tetragonal Zr2Pd2Cu2InGa in P-4m2
functional: r2SCAN meta-GGA
plasma frequency: 3.74 eV
square root of the mean-square Fermi velocity: 4.98 ×10⁵ m/s
λ × ρ_0: 18.4 ×10⁻¹⁶ Ω m²
minimum unscreened plasma frequency: 3.57 eV
plasma frequency along the direction where it is highest: 3.82 eV
figure of merit ρλ along the optimal transport axis: 17.5 ×10⁻¹⁶ Ω m²

Ni13Pt2 in P-1
functional: r2SCAN meta-GGA
plasma frequency: 4.54 eV
square root of the mean-square Fermi velocity: 3.15 ×10⁵ m/s
λ × ρ_0: 10.6 ×10⁻¹⁶ Ω m²
minimum unscreened plasma frequency: 4.16 eV
plasma frequency along the direction where it is highest: 4.77 eV
figure of merit ρλ along the optimal transport axis: 8.98 ×10⁻¹⁶ Ω m²

orthorhombic Y2RhB6 in Pbam
functional: r2SCAN meta-GGA
plasma frequency: 2.27 eV
square root of the mean-square Fermi velocity: 2.33 ×10⁵ m/s
λ × ρ_0: 24.8 ×10⁻¹⁶ Ω m²
minimum unscreened plasma frequency: 2.01 eV
plasma frequency along the direction where it is highest: 2.53 eV
figure of merit ρλ along the optimal transport axis: 20.9 ×10⁻¹⁶ Ω m²

pyrochlore Yb2V2O7
functional: r²SCAN+U
plasma frequency: 0.36 eV
square root of the mean-square Fermi velocity: 0.38 ×10⁵ m/s
λ × ρ_0: 170 ×10⁻¹⁶ Ω m²
current spin polarisation P: 100 %

orthorhombic Ca3MgAl in Cmcm
functional: r2SCAN meta-GGA
plasma frequency: 3.43 eV
square root of the mean-square Fermi velocity: 4.70 ×10⁵ m/s
λ × ρ_0: 20.9 ×10⁻¹⁶ Ω m²
minimum unscreened plasma frequency: 3.32 eV
plasma frequency along the direction where it is highest: 3.63 eV
figure of merit ρλ along the optimal transport axis: 19.8 ×10⁻¹⁶ Ω m²

tetragonal LaTaRu in P4/nmm
functional: r2SCAN meta-GGA
plasma frequency: 4.41 eV
square root of the mean-square Fermi velocity: 3.83 ×10⁵ m/s
λ × ρ_0: 10.3 ×10⁻¹⁶ Ω m²
minimum unscreened plasma frequency: 4.39 eV
plasma frequency along the direction where it is highest: 4.42 eV
figure of merit ρλ along the optimal transport axis: 10.0 ×10⁻¹⁶ Ω m²

YIrGa4 in Cmcm
functional: r2SCAN meta-GGA
plasma frequency: 4.66 eV
square root of the mean-square Fermi velocity: 7.41 ×10⁵ m/s
λ × ρ_0: 17.8 ×10⁻¹⁶ Ω m²
minimum unscreened plasma frequency: 3.43 eV
plasma frequency along the direction where it is highest: 5.82 eV
figure of merit ρλ along the optimal transport axis: 11.2 ×10⁻¹⁶ Ω m²

SrAgGa2Al in I-4m2
functional: r2SCAN meta-GGA
plasma frequency: 5.31 eV
square root of the mean-square Fermi velocity: 8.51 ×10⁵ m/s
λ × ρ_0: 15.1 ×10⁻¹⁶ Ω m²
minimum unscreened plasma frequency: 5.12 eV
plasma frequency along the direction where it is highest: 5.67 eV
figure of merit ρλ along the optimal transport axis: 13.5 ×10⁻¹⁶ Ω m²

tetragonal TiMnCu4Zn2 in P4/mmm
functional: r2SCAN meta-GGA
plasma frequency: 3.64 eV
square root of the mean-square Fermi velocity: 3.73 ×10⁵ m/s
λ × ρ_0: 16.2 ×10⁻¹⁶ Ω m²
minimum unscreened plasma frequency: 2.55 eV
plasma frequency along the direction where it is highest: 4.07 eV
figure of merit ρλ along the optimal transport axis: 13.7 ×10⁻¹⁶ Ω m²

orthorhombic Ti4Fe2Si5 in Ibam
functional: r2SCAN meta-GGA
plasma frequency: 1.66 eV
square root of the mean-square Fermi velocity: 1.78 ×10⁵ m/s
λ × ρ_0: 34.2 ×10⁻¹⁶ Ω m²
minimum unscreened plasma frequency: 1.14 eV
plasma frequency along the direction where it is highest: 2.07 eV
figure of merit ρλ along the optimal transport axis: 23.7 ×10⁻¹⁶ Ω m²

rhombohedral Ca3YPd8 in R3m
functional: r2SCAN meta-GGA
plasma frequency: 3.54 eV
square root of the mean-square Fermi velocity: 3.57 ×10⁵ m/s
λ × ρ_0: 15.6 ×10⁻¹⁶ Ω m²
minimum unscreened plasma frequency: 3.36 eV
plasma frequency along the direction where it is highest: 3.62 eV
figure of merit ρλ along the optimal transport axis: 15.2 ×10⁻¹⁶ Ω m²

tetragonal LiRuAs in P4/nmm
functional: r2SCAN meta-GGA
plasma frequency: 3.14 eV
square root of the mean-square Fermi velocity: 4.45 ×10⁵ m/s
λ × ρ_0: 23.2 ×10⁻¹⁶ Ω m²
minimum unscreened plasma frequency: 1.02 eV
plasma frequency along the direction where it is highest: 3.78 eV
figure of merit ρλ along the optimal transport axis: 16.0 ×10⁻¹⁶ Ω m²

Fe2RhAu in P4/mmm
functional: r2SCAN meta-GGA
plasma frequency: 6.06 eV
square root of the mean-square Fermi velocity: 5.69 ×10⁵ m/s
λ × ρ_0: 9.20 ×10⁻¹⁶ Ω m²
minimum unscreened plasma frequency: 5.94 eV
plasma frequency along the direction where it is highest: 6.30 eV
figure of merit ρλ along the optimal transport axis: 8.91 ×10⁻¹⁶ Ω m²

monoclinic MgPd3Al9 in C2/m
functional: r2SCAN meta-GGA
plasma frequency: 4.15 eV
square root of the mean-square Fermi velocity: 6.63 ×10⁵ m/s
λ × ρ_0: 20.4 ×10⁻¹⁶ Ω m²
minimum unscreened plasma frequency: 3.79 eV
plasma frequency along the direction where it is highest: 4.40 eV
figure of merit ρλ along the optimal transport axis: 18.5 ×10⁻¹⁶ Ω m²

Sc4CBi2N in P-3m1
functional: r2SCAN meta-GGA
plasma frequency: 4.66 eV
square root of the mean-square Fermi velocity: 5.75 ×10⁵ m/s
λ × ρ_0: 14.9 ×10⁻¹⁶ Ω m²
minimum unscreened plasma frequency: 1.42 eV
plasma frequency along the direction where it is highest: 5.62 eV
figure of merit ρλ along the optimal transport axis: 10.4 ×10⁻¹⁶ Ω m²

monoclinic Ga2Al5 in C2/c
functional: r2SCAN meta-GGA
plasma frequency: 9.86 eV
square root of the mean-square Fermi velocity: 12.9 ×10⁵ m/s
λ × ρ_0: 6.98 ×10⁻¹⁶ Ω m²
minimum unscreened plasma frequency: 9.48 eV
plasma frequency along the direction where it is highest: 10.20 eV
figure of merit ρλ along the optimal transport axis: 6.59 ×10⁻¹⁶ Ω m²

hexagonal CePdAl in P-62m
functional: r2SCAN meta-GGA
plasma frequency: 2.59 eV
square root of the mean-square Fermi velocity: 2.08 ×10⁵ m/s
λ × ρ_0: 19.9 ×10⁻¹⁶ Ω m²
minimum unscreened plasma frequency: 2.17 eV
plasma frequency along the direction where it is highest: 3.28 eV
figure of merit ρλ along the optimal transport axis: 12.4 ×10⁻¹⁶ Ω m²

rhombohedral Ag3IrBr8 in R-3m
functional: r²SCAN+rVV10
plasma frequency: 1.84 eV
square root of the mean-square Fermi velocity: 2.04 ×10⁵ m/s
λ × ρ_0: 30.5 ×10⁻¹⁶ Ω m²
minimum unscreened plasma frequency: 1.68 eV
plasma frequency along the direction where it is highest: 1.92 eV
figure of merit ρλ along the optimal transport axis: 28.0 ×10⁻¹⁶ Ω m²

tetragonal ZrFe2B2 in I4/mmm
functional: r2SCAN meta-GGA
plasma frequency: 4.33 eV
square root of the mean-square Fermi velocity: 5.13 ×10⁵ m/s
λ × ρ_0: 14.2 ×10⁻¹⁶ Ω m²
minimum unscreened plasma frequency: 3.82 eV
plasma frequency along the direction where it is highest: 5.20 eV
figure of merit ρλ along the optimal transport axis: 10.9 ×10⁻¹⁶ Ω m²

tetragonal Sc2IrPd in P4/mmm
functional: r2SCAN meta-GGA
plasma frequency: 5.27 eV
square root of the mean-square Fermi velocity: 6.21 ×10⁵ m/s
λ × ρ_0: 12.0 ×10⁻¹⁶ Ω m²
minimum unscreened plasma frequency: 4.35 eV
plasma frequency along the direction where it is highest: 6.74 eV
figure of merit ρλ along the optimal transport axis: 8.13 ×10⁻¹⁶ Ω m²

Sc2FePt3Si4 in P-4m2
functional: r2SCAN meta-GGA
plasma frequency: 2.77 eV
square root of the mean-square Fermi velocity: 3.11 ×10⁵ m/s
λ × ρ_0: 21.5 ×10⁻¹⁶ Ω m²
minimum unscreened plasma frequency: 1.89 eV
plasma frequency along the direction where it is highest: 3.12 eV
figure of merit ρλ along the optimal transport axis: 17.3 ×10⁻¹⁶ Ω m²

orthorhombic Cu2PdTe4 in Imma
functional: r2SCAN meta-GGA
plasma frequency: 3.76 eV
square root of the mean-square Fermi velocity: 4.71 ×10⁵ m/s
λ × ρ_0: 17.2 ×10⁻¹⁶ Ω m²
minimum unscreened plasma frequency: 3.68 eV
plasma frequency along the direction where it is highest: 3.89 eV
figure of merit ρλ along the optimal transport axis: 16.2 ×10⁻¹⁶ Ω m²

tetragonal Ni2RhGa in I-4m2
functional: r2SCAN meta-GGA
plasma frequency: 4.96 eV
square root of the mean-square Fermi velocity: 4.24 ×10⁵ m/s
λ × ρ_0: 12.0 ×10⁻¹⁶ Ω m²
minimum unscreened plasma frequency: 4.40 eV
plasma frequency along the direction where it is highest: 5.93 eV
figure of merit ρλ along the optimal transport axis: 9.75 ×10⁻¹⁶ Ω m²

rhombohedral Ca3Ni6PtC2 in R-3m
functional: r2SCAN meta-GGA
plasma frequency: 2.06 eV
square root of the mean-square Fermi velocity: 2.76 ×10⁵ m/s
λ × ρ_0: 35.6 ×10⁻¹⁶ Ω m²
minimum unscreened plasma frequency: 2.04 eV
plasma frequency along the direction where it is highest: 2.12 eV
figure of merit ρλ along the optimal transport axis: 35.1 ×10⁻¹⁶ Ω m²

LiTl3U2Se6 in C2/m
functional: r²SCAN+rVV10
plasma frequency: 0.54 eV
square root of the mean-square Fermi velocity: 1.36 ×10⁵ m/s
λ × ρ_0: 251 ×10⁻¹⁶ Ω m²
minimum unscreened plasma frequency: 0.17 eV
plasma frequency along the direction where it is highest: 0.84 eV
figure of merit ρλ along the optimal transport axis: 108 ×10⁻¹⁶ Ω m²

monoclinic CoPdSb6 in C2/m
functional: r²SCAN+rVV10
plasma frequency: 2.42 eV
square root of the mean-square Fermi velocity: 3.64 ×10⁵ m/s
λ × ρ_0: 33.1 ×10⁻¹⁶ Ω m²
minimum unscreened plasma frequency: 2.34 eV
plasma frequency along the direction where it is highest: 2.49 eV
figure of merit ρλ along the optimal transport axis: 30.9 ×10⁻¹⁶ Ω m²

orthorhombic Pt7Ag3 in Amm2
functional: r2SCAN meta-GGA
plasma frequency: 3.90 eV
square root of the mean-square Fermi velocity: 3.03 ×10⁵ m/s
λ × ρ_0: 12.2 ×10⁻¹⁶ Ω m²
minimum unscreened plasma frequency: 2.84 eV
plasma frequency along the direction where it is highest: 4.48 eV
figure of merit ρλ along the optimal transport axis: 9.78 ×10⁻¹⁶ Ω m²

Ta2S in Pbcm
functional: r2SCAN meta-GGA
plasma frequency: 1.61 eV
square root of the mean-square Fermi velocity: 2.34 ×10⁵ m/s
λ × ρ_0: 47.9 ×10⁻¹⁶ Ω m²
minimum unscreened plasma frequency: 1.32 eV
plasma frequency along the direction where it is highest: 1.94 eV
figure of merit ρλ along the optimal transport axis: 36.2 ×10⁻¹⁶ Ω m²

Ba2PdZn3Ge4 in P-4m2
functional: r2SCAN meta-GGA
plasma frequency: 4.32 eV
square root of the mean-square Fermi velocity: 6.80 ×10⁵ m/s
λ × ρ_0: 19.4 ×10⁻¹⁶ Ω m²
minimum unscreened plasma frequency: 2.77 eV
plasma frequency along the direction where it is highest: 4.91 eV
figure of merit ρλ along the optimal transport axis: 15.0 ×10⁻¹⁶ Ω m²

tetragonal La2Ni4PtAs3 in P-4m2
functional: r2SCAN meta-GGA
plasma frequency: 3.25 eV
square root of the mean-square Fermi velocity: 3.09 ×10⁵ m/s
λ × ρ_0: 15.5 ×10⁻¹⁶ Ω m²
minimum unscreened plasma frequency: 2.11 eV
plasma frequency along the direction where it is highest: 3.69 eV
figure of merit ρλ along the optimal transport axis: 12.7 ×10⁻¹⁶ Ω m²

tetragonal Pd12AlSb3 in P4/mmm
functional: r2SCAN meta-GGA
plasma frequency: 3.19 eV
square root of the mean-square Fermi velocity: 3.57 ×10⁵ m/s
λ × ρ_0: 19.1 ×10⁻¹⁶ Ω m²
minimum unscreened plasma frequency: 2.54 eV
plasma frequency along the direction where it is highest: 3.47 eV
figure of merit ρλ along the optimal transport axis: 16.1 ×10⁻¹⁶ Ω m²

orthorhombic LaMg4Ag2 in Cmmm
functional: r2SCAN meta-GGA
plasma frequency: 5.47 eV
square root of the mean-square Fermi velocity: 6.86 ×10⁵ m/s
λ × ρ_0: 11.9 ×10⁻¹⁶ Ω m²
minimum unscreened plasma frequency: 4.64 eV
plasma frequency along the direction where it is highest: 5.88 eV
figure of merit ρλ along the optimal transport axis: 10.4 ×10⁻¹⁶ Ω m²